{"compound": "Ca2F2Te", "space_group": "P-3m1", "system": "-0.5% (11-20) biaxial strain", "method": "r2SCAN+SOC", "remark": "doubtful", "hole eff. mass (directional harmonic avg.) [m_e]": 0.588}
{"compound": "CuScSe3Zn", "space_group": "Cm", "method": "r2SCAN", "density ρ [g/cm^3]": 4.780, "⟨dNN⟩ [Å]": 2.447, "lattice parameter along the a axis [Å]": 7.088, "unit cell dimension b [Å]": 12.30, "c lattice constant [Å]": 7.022, "conventional unit-cell parameter β [deg]": 111.2}
{"compound": "VCo4Ga3", "space_group": "Cmcm", "system": "at 2.5 GPa", "method": "PBEsol+DMFT", "maximum long-time d-shell magnetic moment in the paramagnetic phase [Bohr magnetons]": 0.340, "maximum equal-time d-shell moment [Bohr magnetons]": 1.794, "quasiparticle mass enhancement": 1.619}
{"compound": "Cd2Mg3Pt2", "space_group": "R-3m", "system": "cell parameters taken from Mg3Pt2In2", "method": "HSE06", "calculated Eg [eV]": 0.0}
{"compound": "C2H6Cd", "space_group": "P2_1/c", "method": "ωB97X", "calculated Eg (direct) [eV]": 9.695}
{"compound": "B2Ir3U", "space_group": "P6/mmm", "system": "uniaxial [0001] strain of +1%", "method": "PBEsol", "net magnetization [μB/atom]": 0.3}
{"compound": "O6PtY2Zn", "space_group": "C2/m", "method": "HSE06", "mean Y-site bond distance (CN = 5) [Å]": 2.270}
{"compound": "Mo2Nb3Ru", "space_group": "Cmmm", "method": "r2SCAN", "calculated Eg [eV]": 0.0}
{"compound": "Hf2RuGe2", "space_group": "P4/mbm", "method": "r2SCAN", "bulk modulus [GPa]": 175}
{"compound": "Cd2ScBiO6", "space_group": "R3", "method": "LDA", "calculated Eg [eV]": 1.2}
{"compound": "InAlPSb", "space_group": "P-4m2", "method": "r2SCAN", "CBM effective mass [m_e]": 0.14}
{"compound": "CaO8P2Si", "space_group": "C2/c", "system": "uniaxial [001] strain of -1.2%", "method": "AM05", "calculated Eg [eV]": 6.0}